First-principles data

According to PBEsol, Cs4Cu4Te3Se (Cm, no. 8) (-3% uniaxial strain parallel to [100]) (remark: without LO-TO splitting) has a highest zone-center phonon of 311 cm-1.
According to r²SCAN, MgYCu2 (P6_3/mmc, no. 194) (remark: without LO-TO splitting) has a highest zone-center phonon of 269 cm-1.
According to PET-OMat-S (machine-learned potential), HfTi2In3 (P-3m1, no. 164) (remark: without LO-TO splitting) has a highest zone-center phonon of 202 cm-1.
At the SevenNet-l3i5 (machine-learned potential) level, LaHg3Al (I4mm, no. 107) (remark: without LO-TO splitting) shows a highest zone-center phonon of 269 cm-1.
According to SevenNet-l3i5 (machine-learned potential), Zr2W (C2/m, no. 12) (lattice fixed to that of Ti2W) (remark: without LO-TO splitting) has a highest zone-center phonon of 277 cm-1.
According to EAM (force field), Fe2Pd4CuPt (Cmmm) (at 8 GPa) (remark: without LO-TO splitting) has a highest zone-center phonon of 264 cm-1.
At the PBEsol level, La2Ru2GeSi (P4mm) (at 6 GPa) (remark: without LO-TO splitting) shows a highest zone-center phonon of 368 cm-1.
According to PBEsol, CaHgCl2 (R-3m, no. 166) (applied [0001]–[11-20] shear of +2.25%) (remark: without LO-TO splitting) has a highest zone-center phonon of 268 cm-1.
According to rVV10, ZrSn2Se4Te2 (P3m1) (+1.5% biaxial strain in the (0001) plane, other dimensions held) (remark: without LO-TO splitting) has a highest zone-center phonon of 215 cm-1.
According to PBEsol, Zr4Nb3 (I4/mmm, no. 139) (lattice fixed to that of Ta4Nb3) (remark: without LO-TO splitting) has a highest zone-center phonon of 212 cm-1.
According to PBEsol, SrZrN2 (P4/nmm) (remark: without LO-TO splitting) has a highest zone-center phonon of 729 cm-1.
According to MACE-MPA-0 (machine-learned potential), InGa6As4Sb3 (Cm, no. 8) (remark: without LO-TO splitting) has a highest zone-center phonon of 232 cm-1.
According to r2SCAN+D3(BJ)-ATM, Be2CdZnS4 (P3m1, no. 156) (remark: without LO-TO splitting) has a highest zone-center phonon of 618 cm-1.
According to LDA, rock-salt SnSe (Fm-3m) (-3% uniaxial strain along [111]) (remark: without LO-TO splitting) has a highest zone-center phonon of 65 cm-1.
According to MACE-MPA-0 (machine-learned potential), CdIn2SiN4 (I-42m, no. 121) (10 GPa) (remark: without LO-TO splitting) has a highest zone-center phonon of 787 cm-1.
According to HSE06, HfCo2Cu (P4/mmm) (on the lattice of HfRh2Cu) (remark: doubtful; without LO-TO splitting) has a highest zone-center phonon of 223 cm-1.